{"formula": "SnSi7", "sg": "P-43m", "case": "P substituting for Si (next to 4 Si), 1 in 28", "xc": "GGA-PBEsol", "substitution energy [eV]": 0.29}
{"formula": "Mo₃ReS₈", "sg": "Pmm2", "case": "vanadium on the Mo site (site 1 of 3), substituted fraction x = 1/6", "xc": "PBE+D3(BJ)", "substitution energy [eV]": -0.50}
{"formula": "InGa₃TeSe₃", "sg": "P3m1", "case": "Br_{Te} center, (0001) biaxial strain ε∥ = -0.75% (ordered-cell indexing), 1 of 4 sublattice sites", "xc": "SevenNet-l3i5+D3(BJ) (machine-learned potential)", "substitution energy [eV]": -0.62}
{"formula": "MgZnO2", "sg": "R-3m", "case": "N substituting for O (next to 3 Mg and 3 Zn), 1 in 16", "xc": "SevenNet-l3i5+D3(BJ) (machine-learned potential)", "substitution energy [eV]": 4.41}
{"formula": "InGaN2", "sg": "P3m1", "case": "Si substituting for N (site 3 of 6), 1 in 18", "xc": "GGA-PBEsol", "substitution energy [eV]": 3.84}
{"formula": "Hf₂S₂SeTe", "sg": "P3m1", "case": "Lu_{Hf} center (6-fold site), substituted fraction x = 1/8", "xc": "rVV10", "substitution energy [eV]": -0.38}
{"formula": "Si₂GeO₆", "sg": "C2", "case": "Ga_{Si} center, substituted fraction x = 1/8", "xc": "r²SCAN", "remark": "doubtful: it includes the strain energy of another functional's geometry", "substitution energy [eV]": 6.14}
{"formula": "4H-PbI₂", "case": "In_{Pb} center, substituted fraction x = 1/8", "xc": "PET-OMat-S+D3(BJ) (machine-learned potential)", "substitution energy [eV]": 0.82}
{"formula": "Ga3Al2As5", "sg": "Cm", "case": "Zn substituting for Ga (site 2 of 2), 1 in 9", "xc": "GGA-PBE", "remark": "doubtful", "substitution energy [eV]": 0.73}
{"formula": "MgTa₂O₆", "sg": "Pmn2₁", "case": "N_{O} center (site 4 of 4), substituted fraction x = 1/24", "xc": "r2SCAN+D3(BJ)", "substitution energy [eV]": 5.27}
{"formula": "rock-salt ZnO", "sg": "Fm-3m", "case": "Sb substituting for Zn, 1 in 27", "xc": "GGA-PBE", "substitution energy [eV]": 2.55}
{"formula": "Ge₂Sb₄SeTe₇", "sg": "P1", "case": "Sn_{Sb} center (site 3 of 4), substituted fraction x = 1/8", "xc": "LDA", "remark": "doubtful: it includes the strain energy of another functional's geometry", "substitution energy [eV]": -0.34}
{"formula": "WMoTe4", "sg": "P-6m2", "case": "Sb substituting for Te (next to 3 Mo), 1 in 16", "xc": "rev-vdW-DF2", "substitution energy [eV]": 1.06}
{"formula": "Si3CGe2", "sg": "P3m1", "case": "P substituting for Ge (site 1 of 2), 1 in 8", "xc": "GGA-PBE", "remark": "doubtful: it includes the strain energy of another functional's geometry", "substitution energy [eV]": -0.42}
{"formula": "Zr2GeSiO8", "sg": "I-4", "case": "Y substituting for Zr (site 1 of 2), 1 in 4", "xc": "LDA", "remark": "doubtful: it includes the strain energy of another functional's geometry", "substitution energy [eV]": 2.15}
{"formula": "FeSi-type RuSi", "sg": "P213", "case": "Ge substituting for Si, 1 in 16", "xc": "MACE-MPA-0 (machine-learned potential)", "substitution energy [eV]": 0.76}